crystal & system & method & remark & result \\
\hline
amorphous Ga-Zn oxide (Ga:Zn = 1:5) & Zn atom (bonded to 4 O; 3.35 Å from the defect) at an O vacancy holding two H (charge 0; as two H on metals; the missing O was bonded to 2 Ga and 1 Zn; nearest metals Ga at 1.8 Å, Zn at 2.0 Å, Ga at 2.8 Å, Zn at 3.2 Å and Zn at 3.3 Å) & r²SCAN & such values missed their lab check; a learned potential made the glass; includes a lasting rearrangement of the glass & nuclear quadrupole coupling constant C_Q of ⁶⁷Zn -19.0 MHz; EFG asymmetry parameter η 0.32 \\
amorphous In-Zn-O with In:Zn = 1:5 & Zn atom (bonded to 4 O; 3.69 Å from the defect) at an O vacancy holding one H (charge +1; as H on metal; the missing O was bonded to 1 In and 3 Zn; nearest metals Zn at 2.0 Å, Zn at 2.2 Å, In at 2.6 Å, Zn at 2.7 Å and Zn at 3.2 Å) & HSE06 on r2SCAN geometries & such values missed their lab check; a learned potential made the glass & nuclear quadrupole coupling constant C_Q of ⁶⁷Zn 19.8 MHz \\